First-principles data

strained cells' levels (r2SCAN, without spin-orbit coupling) predicts that Bi2Te2Se (space group R-3m) (temperature: 600, bands: hse06, carriers: holes, doping: 19) has a hole deformation potential of 5.7 eV. r2SCAN+rVV10 predicts that SnP2Se3S3 (space group R3) has a r2SCAN-BTE phonon thermal conductivity at room temperature, maximised over all directions of 4.37 W/m·K. DFT-r2SCAN predicts that tetragonal ScMg2Ni (space group I4/mmm) has a r2SCAN electron-phonon resistivity at room temperature in the lowest-resistivity direction of 16.68 micro-ohm cm. DFT-PBEsol predicts that HfTaN (space group P3m1) has a K0 of 244 GPa.